Simulation summary

With DFT (PBEsol), we obtain for SrCaZn2Cl8 [I-4] (+5.4% shear strain between [001] and [110]) a strain energy E_s of 2.777 meV atom⁻¹ and a τ_shear of 0.689 GPa.